Relaxed structures from a DFT study of these cases:
- rutile TiO2 with 2 Sc for Ti and 1 W for Ti in 16 formula units; lowest arrangement found, stress-free
- anatase TiO2 with 2 Sc for Ti and 1 W for Ti in 16 formula units; lowest arrangement found, stress-free
- α-PbO2-type TiO2 with 2 Sc for Ti and 1 W for Ti in 16 formula units; lowest arrangement found, stress-free

They can include metastable forms, forms that only their symmetry keeps from distorting, and reference structures, such as a clean host or a free molecule. Many lattices were held, and may come from another functional. Learned potentials proposed many of the starting structures, and made any amorphous part.

A crystal, started in the rutile structure (Sc2Ti13WO32), loosely relaxed in PBEsol with the lattice free:
{"group": "Cm", "cell": {"a": 11.906, "b": 13.066, "c": 8.84, "beta": 132.31}, "sites": [["O", "2a", 0.0979, 0.5, 0.6933], ["O", "2a", 0.1018, 0, 0.7007], ["O", "2a", 0.1575, 0.5, 0.3134], ["O", "2a", 0.1584, 0, 0.3136], ["O", "2a", 0.3445, 0, 0.6877], ["O", "2a", 0.3454, 0.5, 0.6875], ["O", "2a", 0.4013, 0, 0.2996], ["O", "2a", 0.405, 0.5, 0.3073], ["O", "4b", 0.0985, 0.25, 0.1947], ["O", "4b", 0.1265, 0.1524, 0.5], ["O", "4b", 0.1267, 0.3476, 0.5004], ["O", "4b", 0.1339, 0.3994, 0.0003], ["O", "4b", 0.136, 0.1, 0.0001], ["O", "4b", 0.1527, 0.2498, 0.8034], ["O", "4b", 0.3498, 0.2498, 0.1972], ["O", "4b", 0.3664, 0.0997, 0.0002], ["O", "4b", 0.3683, 0.3998, 0.0003], ["O", "4b", 0.3762, 0.3476, 0.5], ["O", "4b", 0.3765, 0.1523, 0.5005], ["O", "4b", 0.4038, 0.2499, 0.8059], ["Sc", "2a", 0.0028, 0.5, 0.0007], ["Sc", "2a", 0.4996, 0.5, 0.0007], ["Ti", "2a", 0.1233, 0, 0.4917], ["Ti", "2a", 0.1331, 0.5, 0.5099], ["Ti", "2a", 0.2506, 0.5, 0.9996], ["Ti", "2a", 0.369, 0.5, 0.4916], ["Ti", "2a", 0.3773, 0, 0.5095], ["Ti", "4b", 0.1202, 0.2558, 0.9989], ["Ti", "4b", 0.2435, 0.25, 0.4981], ["Ti", "4b", 0.3681, 0.2559, 0.9981], ["Ti", "4b", 0.4934, 0.25, 0.4978], ["W", "2a", 0.2516, 0, 0.0013]]}

A crystal, started in the rutile structure (Sc2Ti13WO32), loosely relaxed in PBEsol with the lattice free:
{"group": "Cm", "cell": {"a": 11.896, "b": 13.116, "c": 8.829, "beta": 132.33}, "sites": [["O", "2a", 0.0845, 0, 0.1921], ["O", "2a", 0.1036, 0.5, 0.2026], ["O", "2a", 0.1502, 0.5, 0.8043], ["O", "2a", 0.1548, 0, 0.7953], ["O", "2a", 0.3492, 0.5, 0.202], ["O", "2a", 0.3623, 0, 0.2044], ["O", "2a", 0.3914, 0.5, 0.7974], ["O", "2a", 0.4095, 0, 0.8169], ["O", "4b", 0.0967, 0.2513, 0.6941], ["O", "4b", 0.1102, 0.1, 0.4978], ["O", "4b", 0.1228, 0.1584, 0.9975], ["O", "4b", 0.1269, 0.3494, 0.0026], ["O", "4b", 0.128, 0.4019, 0.5019], ["O", "4b", 0.1526, 0.2488, 0.3062], ["O", "4b", 0.3459, 0.2459, 0.6925], ["O", "4b", 0.3739, 0.3469, 0.9969], ["O", "4b", 0.3758, 0.1519, 0.0013], ["O", "4b", 0.3781, 0.4027, 0.5038], ["O", "4b", 0.3811, 0.0995, 0.4953], ["O", "4b", 0.4025, 0.2499, 0.3049], ["Sc", "2a", 0.1284, 0, 0.0069], ["Sc", "2a", 0.2505, 0, 0.502], ["Ti", "2a", 0.1224, 0.5, 0.9914], ["Ti", "2a", 0.2485, 0.5, 0.5093], ["Ti", "2a", 0.3765, 0.5, 0.9998], ["Ti", "2a", 0.392, 0, 0.0185], ["Ti", "2a", 0.497, 0, 0.4966], ["Ti", "4b", 0.1185, 0.2544, 0.4999], ["Ti", "4b", 0.2423, 0.2512, 0.9998], ["Ti", "4b", 0.369, 0.2437, 0.4993], ["Ti", "4b", 0.4929, 0.2497, 0], ["W", "2a", 0.0006, 0, 0.5069]]}

A crystal, started in the rutile structure (Sc2Ti13WO32), loosely relaxed in PBEsol with the lattice free:
{"group": "C2", "cell": {"a": 13.065, "b": 11.908, "c": 9.24, "beta": 134.93}, "sites": [["O", "4c", 0.0975, 0.7498, 0.501], ["O", "4c", 0.0977, 0.2415, 0.4979], ["O", "4c", 0.0981, 0.9982, 0.5018], ["O", "4c", 0.0982, 0.5135, 0.4975], ["O", "4c", 0.0987, 0.2524, 0.0018], ["O", "4c", 0.0996, 0.4999, 0.0018], ["O", "4c", 0.1, 0.7409, 0.9973], ["O", "4c", 0.1002, 0.0104, 0.9978], ["O", "4c", 0.1477, 0.8751, 0.7998], ["O", "4c", 0.1489, 0.627, 0.7964], ["O", "4c", 0.1491, 0.3763, 0.3029], ["O", "4c", 0.152, 0.1255, 0.8036], ["O", "4c", 0.1529, 0.1255, 0.3059], ["O", "4c", 0.1531, 0.6261, 0.3051], ["O", "4c", 0.1608, 0.3762, 0.8164], ["O", "4c", 0.162, 0.8754, 0.3176], ["Sc", "2a", 0, 0.8746, 0], ["Sc", "2b", 0, 0.3747, 0.5], ["Ti", "2a", 0, 0.1266, 0], ["Ti", "2a", 0, 0.3701, 0], ["Ti", "2a", 0, 0.6178, 0], ["Ti", "2b", 0, 0.1266, 0.5], ["Ti", "2b", 0, 0.8804, 0.5], ["Ti", "4c", 0.2418, 0.9957, 0.9887], ["Ti", "4c", 0.2441, 0.2431, 0.4998], ["Ti", "4c", 0.2476, 0.9936, 0.5027], ["Ti", "4c", 0.248, 0.7489, 0.0081], ["W", "2b", 0, 0.6281, 0.5]]}

A crystal, started in the rutile structure (Sc2Ti13WO32), loosely relaxed in PBEsol with the lattice free:
{"group": "Cm", "cell": {"a": 11.908, "b": 13.013, "c": 8.862, "beta": 132.09}, "sites": [["O", "2a", 0.0814, 0.5, 0.1869], ["O", "2a", 0.0996, 0, 0.1956], ["O", "2a", 0.1536, 0, 0.8041], ["O", "2a", 0.16, 0.5, 0.7998], ["O", "2a", 0.3478, 0, 0.1915], ["O", "2a", 0.3561, 0.5, 0.1943], ["O", "2a", 0.385, 0, 0.7972], ["O", "2a", 0.4098, 0.5, 0.8148], ["O", "4b", 0.0974, 0.2489, 0.6939], ["O", "4b", 0.1136, 0.399, 0.4963], ["O", "4b", 0.1223, 0.3417, 0.9964], ["O", "4b", 0.1259, 0.0983, 0.497], ["O", "4b", 0.1273, 0.1505, 0.0027], ["O", "4b", 0.1515, 0.251, 0.3023], ["O", "4b", 0.3467, 0.2539, 0.6923], ["O", "4b", 0.3731, 0.1502, 0.9973], ["O", "4b", 0.3751, 0.3467, 0.9994], ["O", "4b", 0.3755, 0.0975, 0.504], ["O", "4b", 0.3823, 0.3999, 0.4936], ["O", "4b", 0.4007, 0.2497, 0.301], ["Sc", "2a", 0.122, 0.5, 0.9934], ["Sc", "2a", 0.2517, 0.5, 0.5021], ["Ti", "2a", 0.0035, 0.5, 0.5095], ["Ti", "2a", 0.1184, 0, 0.0007], ["Ti", "2a", 0.2457, 0, 0.4913], ["Ti", "2a", 0.3723, 0.5, 0.997], ["Ti", "2a", 0.4954, 0.5, 0.4834], ["Ti", "4b", 0.0122, 0.245, 0.0177], ["Ti", "4b", 0.1313, 0.2528, 0.5105], ["Ti", "4b", 0.2581, 0.2535, 0.0172], ["Ti", "4b", 0.3838, 0.253, 0.513], ["W", "2a", 0.3691, 0, 0.9961]]}

A crystal, started in the rutile structure (Sc2Ti13WO32), relaxed in PBEsol with the lattice free:
{"group": "Cm", "cell": {"a": 11.901, "b": 13.116, "c": 8.821, "beta": 132.29}, "sites": [["O", "2a", 0.01, 0.5, 0.7939], ["O", "2a", 0.0335, 0, 0.8154], ["O", "2a", 0.2097, 0.5, 0.189], ["O", "2a", 0.2244, 0, 0.2009], ["O", "2a", 0.27, 0, 0.796], ["O", "2a", 0.2829, 0.5, 0.7972], ["O", "2a", 0.4696, 0, 0.1947], ["O", "2a", 0.4844, 0.5, 0.2044], ["O", "4b", 0.0092, 0.0993, 0.4945], ["O", "4b", 0.025, 0.2513, 0.3038], ["O", "4b", 0.2201, 0.25, 0.6931], ["O", "4b", 0.2383, 0.3997, 0.4958], ["O", "4b", 0.2466, 0.3416, 0.9962], ["O", "4b", 0.247, 0.0981, 0.4997], ["O", "4b", 0.2487, 0.1503, 0.0007], ["O", "4b", 0.2768, 0.2508, 0.305], ["O", "4b", 0.4699, 0.2541, 0.6919], ["O", "4b", 0.4964, 0.1528, 0.9964], ["O", "4b", 0.4982, 0.3478, 0.0013], ["O", "4b", 0.4996, 0.0973, 0.5044], ["Sc", "2a", 0.2455, 0.5, 0.9936], ["Sc", "2a", 0.3743, 0.5, 0.5003], ["Ti", "2a", 0.0039, 0.5, 0.009], ["Ti", "2a", 0.1291, 0.5, 0.5059], ["Ti", "2a", 0.2533, 0, 0.0152], ["Ti", "2a", 0.385, 0, 0.5102], ["Ti", "2a", 0.4998, 0.5, 0.9946], ["Ti", "4b", 0.0058, 0.2533, 0.4996], ["Ti", "4b", 0.1312, 0.2487, 0.9996], ["Ti", "4b", 0.2544, 0.2566, 0.4987], ["Ti", "4b", 0.3806, 0.2496, 0.9994], ["W", "2a", 0.1294, 0, 0.5015]]}

A crystal, started in the rutile structure (Sc2Ti13WO32), relaxed in r2SCAN+rVV10 with the lattice free:
{"group": "Cm", "cell": {"a": 11.934, "b": 13.089, "c": 8.825, "beta": 132.42}, "sites": [["O", "2a", 0.0109, 0.5, 0.7936], ["O", "2a", 0.0344, 0, 0.8158], ["O", "2a", 0.2106, 0.5, 0.1891], ["O", "2a", 0.2255, 0, 0.2011], ["O", "2a", 0.2708, 0, 0.7955], ["O", "2a", 0.2834, 0.5, 0.7969], ["O", "2a", 0.4708, 0, 0.1951], ["O", "2a", 0.4853, 0.5, 0.205], ["O", "4b", 0.0003, 0.4026, 0.5045], ["O", "4b", 0.0099, 0.0993, 0.4945], ["O", "4b", 0.0259, 0.2513, 0.304], ["O", "4b", 0.2208, 0.2498, 0.6929], ["O", "4b", 0.239, 0.3995, 0.4961], ["O", "4b", 0.2473, 0.3413, 0.9963], ["O", "4b", 0.2474, 0.0978, 0.4996], ["O", "4b", 0.2499, 0.1502, 0.0008], ["O", "4b", 0.2779, 0.2508, 0.3054], ["O", "4b", 0.4705, 0.2541, 0.6916], ["O", "4b", 0.4977, 0.153, 0.9963], ["O", "4b", 0.4993, 0.3476, 0.0015], ["Sc", "2a", 0.2463, 0.5, 0.9937], ["Sc", "2a", 0.3746, 0.5, 0.5006], ["Ti", "2a", 0.0003, 0, 0.9946], ["Ti", "2a", 0.005, 0.5, 0.0096], ["Ti", "2a", 0.1287, 0.5, 0.5053], ["Ti", "2a", 0.2537, 0, 0.0153], ["Ti", "2a", 0.3839, 0, 0.5102], ["Ti", "4b", 0.0018, 0.2539, 0.4994], ["Ti", "4b", 0.1283, 0.2491, 0.9992], ["Ti", "4b", 0.2502, 0.2566, 0.4984], ["Ti", "4b", 0.3776, 0.2493, 0.9991], ["W", "2a", 0.129, 0, 0.5018]]}

A crystal, started in the rutile structure (Sc2Ti13WO32), relaxed in LDA with the lattice free:
{"group": "Cm", "cell": {"a": 11.806, "b": 12.992, "c": 8.746, "beta": 132.32}, "sites": [["O", "2a", 0.0106, 0.5, 0.7937], ["O", "2a", 0.035, 0, 0.8149], ["O", "2a", 0.212, 0.5, 0.1896], ["O", "2a", 0.2258, 0, 0.2016], ["O", "2a", 0.272, 0, 0.7972], ["O", "2a", 0.2839, 0.5, 0.7966], ["O", "2a", 0.4717, 0, 0.1963], ["O", "2a", 0.485, 0.5, 0.204], ["O", "4b", 0, 0.1523, 0.0016], ["O", "4b", 0.0006, 0.4024, 0.5046], ["O", "4b", 0.0099, 0.0998, 0.4952], ["O", "4b", 0.0262, 0.2509, 0.304], ["O", "4b", 0.2214, 0.2496, 0.6934], ["O", "4b", 0.2392, 0.3996, 0.4958], ["O", "4b", 0.2475, 0.3416, 0.9962], ["O", "4b", 0.2483, 0.0983, 0.4996], ["O", "4b", 0.2506, 0.1503, 0.0011], ["O", "4b", 0.2782, 0.2507, 0.3053], ["O", "4b", 0.471, 0.2539, 0.6923], ["O", "4b", 0.4985, 0.1529, 0.9969], ["Sc", "2a", 0.2457, 0.5, 0.992], ["Sc", "2a", 0.3743, 0.5, 0.5001], ["Ti", "2a", 0.0005, 0, 0.9941], ["Ti", "2a", 0.0052, 0.5, 0.0093], ["Ti", "2a", 0.1281, 0.5, 0.5043], ["Ti", "2a", 0.254, 0, 0.0141], ["Ti", "2a", 0.3837, 0, 0.5086], ["Ti", "4b", 0.0007, 0.2536, 0.4995], ["Ti", "4b", 0.1256, 0.2494, 0.9993], ["Ti", "4b", 0.2495, 0.2564, 0.4985], ["Ti", "4b", 0.375, 0.2493, 0.9992], ["W", "2a", 0.129, 0, 0.501]]}

A crystal, started in the columbite structure (32 O, 2 Sc, 13 Ti and 1 W atoms), loosely relaxed in PBEsol with the lattice free:
48
Lattice="4.5768 5.534 -0.0235 4.5751 -5.5326 -0.0249 0.0523 -0.0013 -9.87" pbc="T T T"
O 3.687 -0.516 -9.582
O 3.443 -3.416 -9.515
O 8.182 -0.655 -9.472
O 3.466 2.189 -9.336
Ti 4.663 -4.541 -8.704
Sc 2.402 -1.797 -8.656
Ti 6.879 -1.788 -8.741
Ti 4.643 0.983 -8.627
O 5.902 -3.418 -7.808
O 5.689 -0.679 -7.81
O 5.903 2.093 -7.773
O 1.044 -0.583 -7.663
O 8.163 0.639 -6.994
O 3.585 0.656 -7.018
O 3.433 -2.137 -6.899
O 3.441 3.457 -6.942
Ti 4.658 -0.977 -6.185
Ti 6.953 1.799 -6.204
Ti 2.327 1.77 -6.15
W 4.623 4.593 -6.149
O 5.929 -2.104 -5.391
O 5.708 0.679 -5.371
O 1.085 0.66 -5.314
O 5.837 3.478 -5.348
O 3.605 -0.666 -4.557
O 8.176 -0.622 -4.6
O 3.405 2.098 -4.58
O 3.377 -3.405 -4.517
Ti 4.676 0.997 -3.756
Ti 6.86 -1.838 -3.683
Ti 4.585 -4.509 -3.637
Ti 2.415 -1.74 -3.606
O 5.849 -3.352 -2.972
O 1.117 -0.602 -2.851
O 5.739 -0.624 -2.929
O 5.912 2.151 -2.933
O 3.705 0.627 -2.18
O 3.413 -2.068 -2.071
O 8.168 0.705 -2.1
O 3.406 3.476 -2.122
Ti 4.618 -0.834 -1.258
Ti 6.873 1.836 -1.263
Sc 2.382 1.799 -1.218
Ti 4.62 4.586 -1.222
O 5.83 3.398 -0.535
O 5.859 -2.052 -0.409
O 5.707 0.707 -0.416
O 1.034 0.574 -0.295

A crystal, started in the columbite structure (32 O, 2 Sc, 13 Ti and 1 W atoms), loosely relaxed in PBEsol with the lattice free:
48
Lattice="4.5832 5.5355 -0.021 4.5799 -5.5328 -0.0213 0.0457 -0.0003 -9.8603" pbc="T T T"
O 8.151 -0.641 -9.512
O 3.353 2.102 -9.478
O 3.424 -3.405 -9.378
O 3.534 -0.672 -9.443
Ti 2.329 -1.806 -8.653
Ti 4.585 -4.542 -8.555
Ti 6.953 -1.758 -8.573
Ti 4.659 0.912 -8.588
O 5.898 -3.424 -7.851
O 1.087 -0.656 -7.811
O 5.66 -0.66 -7.803
O 5.861 2.083 -7.793
O 3.351 -2.128 -6.985
O 3.573 0.638 -6.991
O 8.158 0.676 -7.026
O 3.4 3.431 -7.023
Ti 4.567 -1.007 -6.161
Ti 2.337 1.778 -6.157
Ti 6.916 1.822 -6.183
Ti 4.709 4.553 -6.192
O 5.812 -2.162 -5.464
O 1.127 0.627 -5.354
O 5.892 3.404 -5.383
O 5.694 0.625 -5.328
O 8.251 -0.609 -4.652
O 3.357 2.066 -4.559
O 3.371 -3.448 -4.535
O 3.578 -0.694 -4.54
Ti 4.542 -4.682 -3.774
Sc 6.864 -1.773 -3.772
Ti 4.674 0.953 -3.778
Ti 2.342 -1.816 -3.664
O 5.799 2.146 -2.993
O 1.102 -0.696 -2.855
O 5.831 -3.444 -2.802
O 5.554 -0.545 -2.773
O 8.223 0.549 -2.179
O 3.365 -2.075 -2.089
O 3.461 0.695 -2.028
O 3.364 3.364 -1.974
Sc 6.873 1.776 -1.26
Ti 4.581 4.561 -1.269
Ti 4.611 -0.956 -1.202
W 2.283 1.827 -1.224
O 5.849 -2.127 -0.418
O 1.085 0.692 -0.408
O 5.809 3.46 -0.385
O 5.501 0.595 -0.336

A crystal, started in the columbite structure (Sc2Ti13WO32), loosely relaxed in PBEsol with the lattice free:
{"group": "C2", "cell": {"a": 9.145, "b": 11.075, "c": 9.869, "beta": 90.5}, "sites": [["O", "4c", 0.1053, 0.4495, 0.8394], ["O", "4c", 0.1083, 0.9483, 0.3443], ["O", "4c", 0.1116, 0.9395, 0.8323], ["O", "4c", 0.114, 0.0583, 0.5845], ["O", "4c", 0.1148, 0.4377, 0.335], ["O", "4c", 0.116, 0.5587, 0.5862], ["O", "4c", 0.1168, 0.0577, 0.087], ["O", "4c", 0.117, 0.5618, 0.0855], ["O", "4c", 0.1303, 0.8121, 0.5822], ["O", "4c", 0.1328, 0.1883, 0.8409], ["O", "4c", 0.1336, 0.8053, 0.0734], ["O", "4c", 0.1345, 0.3045, 0.5729], ["O", "4c", 0.1352, 0.3116, 0.0846], ["O", "4c", 0.1354, 0.6858, 0.3396], ["O", "4c", 0.137, 0.6921, 0.8298], ["O", "4c", 0.1379, 0.1905, 0.3313], ["Sc", "4c", 0.2464, 0.3338, 0.7523], ["Ti", "2a", 0, 0.4194, 0], ["Ti", "2a", 0, 0.9105, 0], ["Ti", "2b", 0, 0.4097, 0.5], ["Ti", "4c", 0.0044, 0.0904, 0.242], ["Ti", "4c", 0.0053, 0.5851, 0.748], ["Ti", "4c", 0.2438, 0.3387, 0.2417], ["Ti", "4c", 0.244, 0.6623, 0.9994], ["Ti", "4c", 0.2472, 0.1602, 0.503], ["W", "2b", 0, 0.9145, 0.5]]}

A crystal, started in the columbite structure (32 O, 2 Sc, 13 Ti and 1 W atoms), loosely relaxed in PBEsol with the lattice free:
48
Lattice="4.5868 5.536 0.026 4.5773 -5.5281 0.0202 -0.0499 -0.0051 -9.8512" pbc="T T T"
O 3.466 -0.7 -9.455
O 3.182 2.202 -9.521
O 3.316 -3.479 -9.421
O 7.971 -0.638 -9.304
Ti 4.566 -4.556 -8.574
Ti 2.22 -1.852 -8.583
W 6.808 -1.856 -8.604
Sc 4.516 0.973 -8.6
O 5.801 -3.426 -7.751
O 0.976 -0.672 -7.795
O 5.617 -0.729 -7.752
O 5.883 2.149 -7.672
O 3.303 3.392 -7.048
O 3.341 -2.117 -6.944
O 3.457 0.615 -6.868
O 8.095 0.65 -6.931
Ti 2.276 1.752 -6.053
Ti 6.858 1.791 -6.134
Ti 4.602 4.59 -6.092
Ti 4.477 -0.989 -6.041
O 0.985 0.622 -5.35
O 5.796 -2.119 -5.318
O 5.592 0.659 -5.281
O 5.794 3.434 -5.287
O 3.294 -3.427 -4.504
O 3.501 -0.674 -4.48
O 8.071 -0.668 -4.509
O 3.302 2.087 -4.505
Ti 4.475 -4.571 -3.665
Ti 2.241 -1.82 -3.662
Ti 6.807 -1.786 -3.659
Ti 4.617 0.981 -3.672
O 1.057 -0.625 -2.962
O 5.732 -3.417 -2.865
O 5.561 -0.64 -2.872
O 5.774 2.141 -2.806
O 8.077 0.681 -2.057
O 3.174 3.364 -2.105
O 3.295 -2.087 -2.047
O 3.498 0.646 -2.043
Ti 2.223 1.795 -1.331
Ti 4.468 -0.913 -1.228
Sc 4.593 4.546 -1.249
Ti 6.847 1.802 -1.131
O 5.652 0.611 -0.473
O 1.036 0.685 -0.363
O 5.766 -2.071 -0.314
O 5.878 3.316 -0.263

A crystal, started in the columbite structure (32 O, 2 Sc, 13 Ti and 1 W atoms), loosely relaxed in PBEsol with the lattice free:
48
Lattice="4.5776 5.5339 0.0222 4.5724 -5.5297 0.0311 -0.0575 0.008 -9.8675" pbc="T T T"
O 3.135 -3.348 -9.542
O 3.456 -0.655 -9.453
O 8.028 -0.655 -9.504
O 3.252 2.092 -9.473
Ti 2.28 -1.825 -8.572
Ti 4.511 0.971 -8.648
Sc 4.476 -4.51 -8.533
Ti 6.738 -1.864 -8.524
O 5.613 -0.599 -7.891
O 0.986 -0.675 -7.779
O 5.728 2.097 -7.78
O 5.834 -3.301 -7.654
O 3.238 -2.206 -7.075
O 3.474 0.697 -7.015
O 3.326 3.448 -6.975
O 8.004 0.618 -6.815
Ti 6.771 1.805 -6.162
Ti 4.556 4.576 -6.151
Sc 4.539 -0.929 -6.146
Ti 2.326 1.839 -6.123
O 1.04 0.676 -5.322
O 5.807 3.46 -5.293
O 5.88 -2.138 -5.22
O 5.595 0.7 -5.247
O 3.322 -3.371 -4.524
O 3.347 2.133 -4.473
O 3.461 -0.608 -4.406
O 8.119 -0.63 -4.43
Ti 4.584 -4.508 -3.756
Ti 2.316 -1.828 -3.728
Ti 6.821 -1.78 -3.721
Ti 4.562 0.977 -3.639
O 5.809 -3.435 -2.811
O 1.006 -0.656 -2.831
O 5.607 -0.667 -2.803
O 5.794 2.114 -2.832
O 3.292 -2.094 -2.05
O 3.515 0.673 -2.015
O 8.108 0.65 -2.031
O 3.361 3.448 -2.015
Ti 4.559 -0.994 -1.203
Ti 2.267 1.781 -1.213
Ti 6.85 1.785 -1.225
W 4.551 4.605 -1.218
O 1.039 0.611 -0.472
O 5.8 -2.132 -0.352
O 5.59 0.668 -0.41
O 5.717 3.45 -0.429

A crystal, started in the columbite structure (32 O, 2 Sc, 13 Ti and 1 W atoms), relaxed in PBEsol with the lattice free:
48
Lattice="4.5701 5.5278 0.0228 4.5825 -5.5381 0.0257 -0.0523 0.0025 -9.8635" pbc="T T T"
O 3.254 2.094 -9.461
O 3.286 -3.416 -9.438
O 8.027 -0.688 -9.44
O 3.491 -0.646 -9.423
Ti 4.571 -4.569 -8.616
Ti 6.789 -1.86 -8.589
Ti 2.241 -1.77 -8.627
Ti 4.454 0.993 -8.6
O 1.021 -0.608 -7.9
O 5.719 -3.416 -7.79
O 5.548 -0.666 -7.808
O 5.733 2.132 -7.755
O 3.176 3.365 -7.069
O 3.249 -2.077 -6.972
O 3.475 0.659 -6.974
O 8.041 0.668 -7.008
Ti 4.583 -0.968 -6.229
Ti 6.803 1.77 -6.209
Sc 4.507 4.581 -6.154
Ti 2.252 1.842 -6.145
O 5.617 0.619 -5.419
O 5.743 -2.067 -5.305
O 1.011 0.695 -5.296
O 5.833 3.319 -5.151
O 3.229 2.21 -4.605
O 3.332 -3.416 -4.509
O 3.455 -0.715 -4.499
O 8.054 -0.609 -4.364
Ti 4.542 -4.546 -3.699
Ti 6.855 -1.808 -3.681
Sc 4.569 0.98 -3.675
W 2.279 -1.847 -3.633
O 1.091 -0.68 -2.875
O 5.808 -3.462 -2.834
O 5.609 -0.689 -2.798
O 5.93 2.161 -2.752
O 3.371 -2.11 -2.072
O 3.343 3.405 -2.069
O 3.48 0.626 -1.959
O 8.123 0.644 -1.989
Ti 2.259 1.775 -1.265
Ti 4.652 -0.922 -1.171
Ti 6.911 1.753 -1.115
Ti 4.505 4.534 -1.128
O 5.805 -2.121 -0.387
O 1.01 0.646 -0.428
O 5.824 3.426 -0.377
O 5.616 0.646 -0.348

A crystal, started in the columbite structure (32 O, 2 Sc, 13 Ti and 1 W atoms), loosely relaxed in r2SCAN+rVV10 with the lattice free:
48
Lattice="4.5681 5.5276 0.0229 4.5815 -5.5388 0.0255 -0.0522 0.0023 -9.8736" pbc="T T T"
O 3.289 -3.414 -9.45
O 8.021 -0.685 -9.453
O 3.255 2.099 -9.475
O 3.487 -0.642 -9.436
Ti 4.568 -4.569 -8.625
Ti 6.785 -1.859 -8.599
Ti 2.24 -1.768 -8.635
Ti 4.452 0.996 -8.606
O 1.026 -0.605 -7.904
O 5.71 -3.412 -7.797
O 5.548 -0.661 -7.815
O 5.727 2.138 -7.758
O 3.175 3.36 -7.084
O 3.25 -2.082 -6.979
O 3.469 0.655 -6.984
O 8.034 0.662 -7.017
Ti 4.583 -0.969 -6.235
Ti 2.246 1.839 -6.151
Ti 6.806 1.765 -6.213
Sc 4.506 4.57 -6.158
O 5.619 0.613 -5.423
O 5.736 -2.075 -5.31
O 1.014 0.687 -5.298
O 5.831 3.313 -5.143
O 3.233 2.218 -4.62
O 3.335 -3.412 -4.513
O 3.449 -0.711 -4.504
O 8.047 -0.606 -4.371
Ti 4.54 -4.546 -3.703
Ti 6.85 -1.805 -3.683
Sc 4.569 0.99 -3.681
W 2.28 -1.839 -3.635
O 1.095 -0.679 -2.875
O 5.805 -3.459 -2.837
O 5.612 -0.683 -2.799
O 5.93 2.167 -2.752
O 3.374 -2.115 -2.08
O 3.347 3.396 -2.076
O 3.473 0.62 -1.967
O 8.118 0.637 -1.992
Ti 2.259 1.771 -1.266
Ti 4.649 -0.923 -1.173
Ti 6.909 1.751 -1.118
Ti 4.503 4.53 -1.128
O 5.799 -2.125 -0.388
O 1.014 0.641 -0.425
O 5.819 3.422 -0.374
O 5.617 0.643 -0.348

A crystal, started in the columbite structure (32 O, 2 Sc, 13 Ti and 1 W atoms), loosely relaxed in LDA with the lattice free:
48
Lattice="4.5353 5.4732 0.0239 4.5453 -5.4815 0.0262 -0.0541 0.0019 -9.7914" pbc="T T T"
O 3.258 -3.376 -9.363
O 7.961 -0.67 -9.368
O 3.462 -0.636 -9.351
O 3.226 2.077 -9.395
Ti 4.53 -4.532 -8.551
Ti 2.222 -1.762 -8.562
Ti 6.731 -1.841 -8.531
Ti 4.421 0.98 -8.533
O 5.502 -0.65 -7.755
O 1.009 -0.6 -7.842
O 5.671 -3.377 -7.729
O 5.688 2.116 -7.697
O 7.977 0.659 -6.954
O 3.153 3.328 -7.019
O 3.22 -2.059 -6.916
O 3.447 0.647 -6.921
Ti 4.545 -0.95 -6.18
Ti 6.753 1.758 -6.157
Ti 2.228 1.826 -6.105
Sc 4.469 4.529 -6.107
O 5.571 0.609 -5.378
O 5.697 -2.053 -5.266
O 1.004 0.68 -5.257
O 5.781 3.283 -5.113
O 3.207 2.189 -4.572
O 3.302 -3.378 -4.477
O 3.433 -0.701 -4.472
O 7.991 -0.599 -4.331
Ti 4.507 -4.511 -3.671
Ti 6.795 -1.797 -3.655
W 2.262 -1.829 -3.606
Sc 4.531 0.972 -3.648
O 1.074 -0.664 -2.85
O 5.763 -3.422 -2.815
O 5.563 -0.679 -2.778
O 5.879 2.139 -2.726
O 3.346 -2.095 -2.052
O 3.317 3.368 -2.055
O 8.061 0.636 -1.972
O 3.454 0.612 -1.944
Ti 2.241 1.768 -1.253
Ti 4.607 -0.902 -1.163
Ti 6.856 1.742 -1.102
Ti 4.472 4.497 -1.123
O 5.761 -2.102 -0.385
O 1.002 0.638 -0.428
O 5.783 3.391 -0.376
O 5.572 0.64 -0.342
